[HSE06 hybrid DFT] orthorhombic copper(I) dicyanamide (CuC2N3) (Cmcm, #63): computed smallest valence-to-conduction band separation at the same k-point = 3.79 eV
[Boltzmann equation in the hybrid HSE06] Sr2Sc2Ge2O (I4/mmm) (remark: without scattering by electrons; metallic, and in good metals electrons carry most of the heat; the lattice part leaves out scattering by electrons, so may be too high): κ_lat anisotropy (most conductive over least conductive direction) at T = 300 K in HSE06 = 3.33, lowest principal lattice thermal conductivity κ_lat at T = 300 K with the HSE06 hybrid functional = 2.58 W/(m K), average lattice thermal conductivity at 300 K from the Boltzmann transport equation (HSE06) = 6.61 W/(m K)
[r2SCAN meta-GGA] orthorhombic ZnGaPS (Pmn2_1, #31), temperature: 300: lattice contribution to the c-axis thermal conductivity at 300 K from Boltzmann transport theory at the r2SCAN level = 31.52 W/(m K), increase in κ_L from natural abundance to isotopically pure at 300 K in r2SCAN = 3.86 %
[r2SCAN meta-GGA] Mn2CoAl2B2 (Cmmm), (150) surface: surface energy σ = 2.42 J/m^2
[r2SCAN+rVV10] orthorhombic AgMg2GaTe4 (Pmn2_1, #31): formation energy per atom = -0.65 eV/atom
[r2SCAN+U] tetragonal lithium nickel vanadate (LiNiVO4) (P4_122, #91), (100) surface plane: surface energy σ = 1.03 J/m^2
[r2SCAN meta-GGA] cubic ordered InSb0.25P0.75 (P-43m, #215): ε_∞ (r2SCAN) = 11.55
[r2SCAN meta-GGA] CaCo2As2 (I4/mmm): magnetization M = 0.33 Bohr magnetons per atom
[Ziman's formula (on r2SCAN's electron-phonon coupling, with PBEsol's spin-orbit correction)] orthorhombic indium antimony telluride (In3SbTe2) (Immm, #71): relative increase in electron-phonon resistivity with temperature at 300 K in r²SCAN (spin-orbit correction included, if any) = 0.343 % per K
[r2SCAN meta-GGA] D022 VNi3: shear modulus = 110 GPa, modulus of elasticity = 287 GPa
[r2SCAN+rVV10] Y3AlS6 (Cmc21), (110) surface: surface energy σ = 0.77 J/m^2
[perturbation theory (r2SCAN)] monoclinic BaSe2S (P2_1, #4), temperature: 900, bands: hse06, carriers: electrons, doping: 19: ε_∞ used in AMSET = 6.5
[r2SCAN meta-GGA] tetragonal Ag2BeGeS4 (I-4, #82), (101) surface plane: surface energy σ = 0.46 J/m^2
[r2SCAN+rVV10] tetragonal Ag2ZnSiTe4 (I-4, #82): lattice thermal conductivity κ_a at 300 K from r2SCAN BTE calculations = 1.10 W/(m K), κ_L along b at 300 K (r2SCAN, phonon BTE) = 1.10 W/(m K), lattice contribution to the c-axis thermal conductivity at 300 K from Boltzmann transport theory at the r2SCAN level = 0.96 W/(m K), MFP below which phonons contribute 50% of κ_lat at 300 K (r²SCAN, BTE) = 36.2 nm, lattice contribution to the thermal conductivity at 300 K (directional average, single isotope per element, r2SCAN + BTE) = 1.06 W/(m K), relative weight of four-phonon processes in the scattering of heat-conducting phonons at 300 K (r2SCAN Boltzmann transport) = 28.0 %
[r2SCAN meta-GGA] tetragonal NbPd6Au (P4/mmm, #123), (112) surface plane: WF = 4.94 eV
[r2SCAN meta-GGA] cubic V6NiGe (Pm-3, #200): shear modulus = 97 GPa, modulus of elasticity = 251 GPa
[r2SCAN meta-GGA] monoclinic barium metasilicate (BaSiO3) (P2_1/c, #14): lattice thermal conductivity κ_a at 300 K from r2SCAN BTE calculations = 1.81 W/(m K), κ_L along b at 300 K (r2SCAN, phonon BTE) = 1.75 W/(m K), lattice contribution to the c-axis thermal conductivity at 300 K from Boltzmann transport theory at the r2SCAN level = 1.78 W/(m K), MFP below which phonons contribute 50% of κ_lat at 300 K (r²SCAN, BTE) = 27.1 nm, lattice contribution to the thermal conductivity at 300 K (directional average, single isotope per element, r2SCAN + BTE) = 1.74 W/(m K), relative weight of four-phonon processes in the scattering of heat-conducting phonons at 300 K (r2SCAN Boltzmann transport) = 8.4 %
[r2SCAN meta-GGA] hexagonal ThRhSn (P-62m, #189), (10-10) surface plane: surface energy σ = 1.31 J/m^2
[r2SCAN meta-GGA] NaTa3O8 (P21/c), (101) surface: surface energy σ = 1.11 J/m^2
[r2SCAN meta-GGA] cubic CdSc2S4 (Fd-3m, #227), (310) surface plane: surface energy σ = 0.76 J/m^2
[HSE06 hybrid DFT] orthorhombic ZnInAsTe (Pmn2_1, #31), temperature: 300: c-axis lattice thermal conductivity at 300 K from the Boltzmann transport equation with HSE06 = 10.88 W/(m K)
[AMSET, without screening, in r2SCAN with spin-orbit coupling] tetragonal copper aluminium ditelluride (CuAlTe2) (I-42d, #122), temperature: 600, carriers: electrons, doping: 19: electron mobility at 600 K (AMSET) = 80 cm² V⁻¹ s⁻¹, AMSET thermopower at n = 10¹⁹ cm⁻³ and T = 600 K = -425 μV/K, peak n-type thermoelectric power factor S²σ at 600 K from AMSET = 48.5 μW/(cm K²)
[r2SCAN meta-GGA] triclinic YWN2 (P-1, #2), temperature: 300, grain: 20: relative weight of four-phonon processes in the scattering of heat-conducting phonons at 300 K (r2SCAN Boltzmann transport) = 3.9 %, MFP below which phonons contribute 50% of κ_lat at 300 K (r²SCAN, BTE) = 40.9 nm
[r2SCAN meta-GGA] AgCdAlTe3 (I-42d): static dielectric constant ε_0 = 10.1